* Sc2AsSbO8 (Cmmm): SevenNet-0 (machine-learned potential) (remark: without LO-TO splitting) highest optical phonon frequency at Γ 758 cm^-1
* Pb2Sn2MgTe5 (R3m): PET-OMat-S (machine-learned potential) (remark: without LO-TO splitting) highest optical phonon frequency at Γ 202 cm^-1
* rorisite (CaFCl) (P4/nmm), (001) biaxial strain, ε = +1.2%: DFT-HSE06 (remark: without LO-TO splitting) highest optical phonon frequency at Γ 334 cm^-1
* Pb4Rh2Au2CN (I4/mmm): DFT-PBEsol (remark: without LO-TO splitting) highest optical phonon frequency at Γ 919 cm^-1
* Ga3Al2N2P3 (Cm): SevenNet-0 (machine-learned potential) (remark: without LO-TO splitting) highest optical phonon frequency at Γ 514 cm^-1
* ordered GeSe0.25Te0.75 (Pm): DFT (LDA) (remark: without LO-TO splitting) highest optical phonon frequency at Γ 169 cm^-1
* C2F6Hg2O6S2 (P-1), under 1.5 GPa: HSE06+D3(BJ) (remark: without LO-TO splitting) highest optical phonon frequency at Γ 1309 cm^-1
* IrCo6Ni5 (Cmmm): PET-OMat-S (machine-learned potential) (remark: without LO-TO splitting) highest optical phonon frequency at Γ 264 cm^-1